Computed values

With r²SCAN, we obtain for Sn$_{4}$SiCGe$_{4}$ [P1, no. 1] (-0.5% (001) biaxial strain) a longest Ge–X distance (X = first-shell neighbor) of 2.664 angstrom and an ε$_{zz}$ (z normal to the (001) plane) of 0.320 %.
With r²SCAN, we obtain for anticotunnite Mg$_{2}$Ge (-1.6% (001) biaxial strain) a longest Ge–X distance (X = first-shell neighbor) of 3.059 angstrom and an ε$_{zz}$ (z normal to the (001) plane) of 0.691 %.